Computed values

A Ta dopant on a Sc site in cubic NaMg4Sc (F-43m) (1 in 4) was studied in PET-OMat-S (machine-learned potential), where its substitution energy equals 2.71 eV. Zn substituting for Li in LiAlO2 (P41212) (1 in 8) was studied in PBEsol, where its substitution energy equals 3.99 eV. Within PBEsol, a Ta dopant on a Nb site in tetragonal NbH (I4/mmm) (1 in 16) (remark: doubtful: the cells may differ in a second way, such as a distortion that only some of them made, so their differences needn't come from the stated change) is found to have a substitution energy of 0.08 eV. Within PBEsol, a vanadium dopant on a Ge site in trigonal KAlGeO4 (P31c) (1 in 6) (remark: doubtful) is found to have a substitution energy of -1.19 eV. Within SevenNet-l3i5 (machine-learned potential), an Au dopant on an Os site in tetragonal ThOs2Si2 (I4/mmm) (1 in 10) is found to have a substitution energy of 0.92 eV. An Al dopant on a Sn site in orthorhombic Sn2GeSiO8 (Cmmm) (1 in 4) was studied in r2SCAN (remark: doubtful), where its substitution energy equals -2.25 eV. Within PBEsol, a Te dopant on a Se site in a sheet of GaSe (1 in 18) (remark: doubtful) is found to have a substitution energy of 0.59 eV. Na substituting for Li in LiC (Immm) (1 in 16) was studied in PET-OMAD-S+D3(BJ) (machine-learned potential), where its substitution energy equals 0.86 eV. An In dopant on a Hg site in monoclinic CdHgZn2Se2S2 (Pm) (1 in 4) was studied in MACE-MPA-0+D3(BJ) (machine-learned potential), where its substitution energy equals -0.64 eV. Within r2SCAN, a W dopant on a Ta site in trigonal TaNbN (P3m1) (1 in 9) (remark: doubtful: it includes the strain energy of another functional's geometry) is found to have a substitution energy of 1.57 eV. A Si dopant on a B site in cubic BSb (F-43m) (1 in 16) was studied in r2SCAN, where its substitution energy equals 1.40 eV. A Fe dopant on an Ir site in A15 Ti3Ir (Pm-3n) (1 in 8) was studied in PBEsol (remark: doubtful: it includes the strain energy of another functional's geometry), where its substitution energy equals 2.13 eV.